{"formula": "wurtzite ZnO", "sg": "P63mc", "case": "N on O's site next to a vacancy of Zn, charge +1, spin 1, about C1 symmetry, nucleus: Zn with 3 O at 1.93 to 1.96 Å and 1 N at 2.19 Å, 2.19 Å from the atom with the most spin", "xc": "r2SCAN on HSE06 geometries", "⁶⁷Zn quadrupolar coupling constant CQ [MHz]": 27.4, "local spin population from Voronoi analysis [electrons]": 0.055}
{"formula": "IGZO", "sg": "#10", "case": "defect pair of a N-for-O substitution and a N-for-O substitution, Ga and Zn ordered in rows, charge +3, spin 1/2, on the O site with 2 Ga and 2 Zn at a mean 1.99 Å and the O site with 1 Ga and 3 In at a mean 2.15 Å, about Cs symmetry, nucleus: Zn with 3 O at 1.92 to 1.94 Å, 3.22 Å from the atom with the most spin, mean of 2 alike", "xc": "PBEsol on HSE06 geometries", "⁶⁷Zn quadrupolar coupling constant CQ [MHz]": 46.6, "local spin population from Voronoi analysis [electrons]": 0.023}